Simulation summary

Q: What does DFT-PBEsol give for Mn2Co4SiGe (P4/mmm, tetragonal)?
A: The elastic modulus C13 is 190.7 GPa, the elastic modulus C33 is 323.7 GPa, the elastic modulus C44 is 152.4 GPa, the highest spin moment of any atom is 3.036 Bohr magnetons, the polycrystalline Poisson's ratio ν (Hill average) is 0.298 and the longitudinal wave velocity of the polycrystalline aggregate is 6.741 km/s.